Calculated properties

[r2SCAN] Al3Sc (L12, Cu3Au structure type), Σ5 (310)[001] symmetric tilt GB, W on Al site, Al substitutional site, 1.2 Å off the boundary plane, 1 solute/1.06 nm² (remark: not checked against measurements): segregation energy from substitutional solution in the Al3Sc bulk (negative when the solute is bound) = -0.67 eV